initially clean monoclinic WO₃(001) with 1.8 O per nm² each replaced by 2 Br, reaction O(surface) + 2 HBr(g) → 2 Br(surface) + H2O(g), 1.08 nm^2 surface supercell | RPA@PBEsol//r²SCAN+rVV10 (remark: not checked against measurements) | mean reaction energy between zero coverage and this coverage -0.61 eV
Ge(100)-(2×1), with one H on each dimer atom, after adsorbing 3.1 O per nm², reaction H2O(g) → O(surface) + H2(g), 1.28 nm² cell | (RPA+rSE)@PBEsol//r²SCAN+rVV10 (remark: r2SCAN+rVV10 missed its lab check on metals; a rebuilt layer, which a real surface needn't reach) | mean reaction energy between zero coverage and this coverage -0.39 eV